Calculated properties

Within r2SCAN meta-GGA, a random substitutional alloy of Mo3Se3Te (space group R-3) is found to have an average Mo–Se nearest-neighbor distance of 2.60 Å and an average Mo–Te nearest-neighbor distance of 2.77 Å.

Within r2SCAN meta-GGA, a random alloy of Ag3Sn0.5Sb0.5 (space group Pmmn) is found to have an average Ag–Sn nearest-neighbor distance of 3.00 Å and an average Ag–Sb nearest-neighbor distance of 3.03 Å.

A random substitutional alloy of Ga1.75Ag0.25O3 (space group C2/m) was studied in r2SCAN meta-GGA, where its average Ga–O nearest-neighbor distance equals 1.95 Å and its average Ag–O nearest-neighbor distance equals 2.10 Å.

A random substitutional alloy of ZnTi0.875Ge0.125O3 (space group R-3) was studied in r2SCAN meta-GGA, where its average Ti–O nearest-neighbor distance equals 1.98 Å and its average Ge–O nearest-neighbor distance equals 1.92 Å.

Within r2SCAN+rVV10, a random substitutional alloy of Pb0.867Ag0.133Te (space group Fm-3m) is found to have an average Pb–Te nearest-neighbor distance of 3.22 Å and an average Ag–Te nearest-neighbor distance of 3.08 Å.

A random alloy of Ca4BiPO (space group I4/mmm) was studied in r2SCAN+rVV10, where its average Ca–Bi nearest-neighbor distance equals 3.28 Å and its average Ca–P nearest-neighbor distance equals 3.14 Å.

A random substitutional alloy of Al0.5Mn0.5B2 (space group P6/mmm) was studied in r2SCAN meta-GGA, where its average Al–B nearest-neighbor distance equals 2.36 Å and its average Mn–B nearest-neighbor distance equals 2.37 Å.

A random substitutional alloy of V0.75Lu0.25B2 (space group P6/mmm) was studied in r2SCAN meta-GGA, where its average V–B nearest-neighbor distance equals 2.36 Å and its average Lu–B nearest-neighbor distance equals 2.42 Å.

Within r2SCAN meta-GGA, a random substitutional alloy of Ga0.891Al0.109As (space group F-43m) is found to have an average Ga–As nearest-neighbor distance of 2.45 Å and an average Al–As nearest-neighbor distance of 2.45 Å.

A random substitutional alloy of Zn0.943Ge0.057Te (space group F-43m) was studied in r2SCAN+rVV10, where its average Zn–Te nearest-neighbor distance equals 2.64 Å and its average Ge–Te nearest-neighbor distance equals 2.85 Å.

A random alloy of Ga0.1Sc0.9TaO4 (space group P2/c) was studied in r2SCAN meta-GGA, where its average Ga–O nearest-neighbor distance equals 2.02 Å and its average Sc–O nearest-neighbor distance equals 2.11 Å.

Within r2SCAN+rVV10, a random substitutional alloy of AgInTe1.5S0.5 (space group I-42d) is found to have an average Ag–Te nearest-neighbor distance of 2.78 Å, an average Ag–S nearest-neighbor distance of 2.55 Å, an average In–Te nearest-neighbor distance of 2.79 Å and an average In–S nearest-neighbor distance of 2.52 Å.

Within r2SCAN meta-GGA, a random alloy of LaRu1.5Pt0.5 (space group Fd-3m) is found to have an average Ru–Ru nearest-neighbor distance of 2.71 Å, an average Ru–Pt nearest-neighbor distance of 2.77 Å and an average Pt–Pt nearest-neighbor distance of 2.76 Å.

Within r2SCAN+rVV10, a random substitutional alloy of Hg0.891Mg0.109S (space group F-43m) is found to have an average Hg–S nearest-neighbor distance of 2.55 Å and an average Mg–S nearest-neighbor distance of 2.45 Å.

Within r2SCAN meta-GGA, a random substitutional alloy of Cu2ZnSiSe2.5S1.5 (space group Pmn21) is found to have an average Cu–Se nearest-neighbor distance of 2.41 Å, an average Cu–S nearest-neighbor distance of 2.29 Å, an average Zn–Se nearest-neighbor distance of 2.46 Å, an average Zn–S nearest-neighbor distance of 2.37 Å, an average Si–Se nearest-neighbor distance of 2.29 Å and an average Si–S nearest-neighbor distance of 2.17 Å.

Within r2SCAN meta-GGA, a random substitutional alloy of AgCuCdGeS4 (space group Pmn21) is found to have an average Ag–S nearest-neighbor distance of 2.52 Å and an average Cu–S nearest-neighbor distance of 2.32 Å.

A random substitutional alloy of Cu2MgSiSe2S2 (space group Pmn21) was studied in r2SCAN meta-GGA, where its average Cu–Se nearest-neighbor distance equals 2.42 Å, its average Cu–S nearest-neighbor distance equals 2.30 Å, its average Mg–Se nearest-neighbor distance equals 2.58 Å, its average Mg–S nearest-neighbor distance equals 2.48 Å, its average Si–Se nearest-neighbor distance equals 2.28 Å and its average Si–S nearest-neighbor distance equals 2.16 Å.

A random substitutional alloy of Co2MnSi0.75Sn0.25 (space group Fm-3m) was studied in r2SCAN meta-GGA, where its average Co–Si nearest-neighbor distance equals 2.43 Å and its average Co–Sn nearest-neighbor distance equals 2.54 Å.

A random substitutional alloy of Be0.5Mn0.5Se (space group F-43m) was studied in r2SCAN meta-GGA, where its average Be–Se nearest-neighbor distance equals 2.28 Å and its average Mn–Se nearest-neighbor distance equals 2.50 Å.

A random substitutional alloy of CuAl0.357B0.643Se2 (space group I-42d) was studied in r2SCAN meta-GGA, where its average Al–Se nearest-neighbor distance equals 2.37 Å and its average B–Se nearest-neighbor distance equals 2.11 Å.

A random alloy of Bi2Te2Se0.733S0.267 (space group R-3m) was studied in r2SCAN+rVV10, where its average Bi–Se nearest-neighbor distance equals 3.09 Å and its average Bi–S nearest-neighbor distance equals 3.03 Å.

A random substitutional alloy of Sc0.754In0.246N (space group Fm-3m) was studied in r2SCAN meta-GGA, where its average Sc–N nearest-neighbor distance equals 2.26 Å and its average In–N nearest-neighbor distance equals 2.31 Å.

A random alloy of Pd0.5Ir0.5F4 (space group Fdd2) was studied in r2SCAN meta-GGA, where its average Pd–F nearest-neighbor distance equals 1.96 Å and its average Ir–F nearest-neighbor distance equals 1.94 Å.

Within r2SCAN meta-GGA, a random substitutional alloy of Mn0.25Sc0.75Pd (space group Pm-3m) is found to have an average Mn–Pd nearest-neighbor distance of 2.82 Å and an average Sc–Pd nearest-neighbor distance of 2.81 Å.

Within r2SCAN meta-GGA, a random substitutional alloy of ZrGe0.75Si0.25O4 (space group I41/a) is found to have an average Ge–O nearest-neighbor distance of 1.77 Å and an average Si–O nearest-neighbor distance of 1.66 Å.

Within r2SCAN meta-GGA, a random substitutional alloy of Nb3Te0.5Sn0.5 (space group Pm-3n) is found to have an average Nb–Te nearest-neighbor distance of 2.95 Å and an average Nb–Sn nearest-neighbor distance of 2.96 Å.

Within r2SCAN+rVV10, a random substitutional alloy of ZnSn0.5Si0.5As2 (space group I-42d) is found to have an average Sn–As nearest-neighbor distance of 2.59 Å and an average Si–As nearest-neighbor distance of 2.38 Å.

A random substitutional alloy of Cd0.375Mg0.625GeAs2 (space group I-42d) was studied in r2SCAN+rVV10, where its average Cd–As nearest-neighbor distance equals 2.64 Å and its average Mg–As nearest-neighbor distance equals 2.60 Å.

A random alloy of V3Ge0.25As0.75 (space group Pm-3n) was studied in r2SCAN meta-GGA, where its average V–Ge nearest-neighbor distance equals 2.64 Å and its average V–As nearest-neighbor distance equals 2.63 Å.

Within r2SCAN meta-GGA, a random substitutional alloy of La0.25Gd1.75O3 (space group Ia-3) is found to have an average La–O nearest-neighbor distance of 2.42 Å and an average Gd–O nearest-neighbor distance of 2.33 Å.

Within r2SCAN meta-GGA, a random substitutional alloy of AgIn0.233Rh0.767O2 (space group R-3m) is found to have an average In–O nearest-neighbor distance of 2.16 Å and an average Rh–O nearest-neighbor distance of 2.05 Å.

A random substitutional alloy of Cu3VPO8 (space group P-1) was studied in r2SCAN meta-GGA, where its average V–O nearest-neighbor distance equals 1.72 Å and its average P–O nearest-neighbor distance equals 1.55 Å.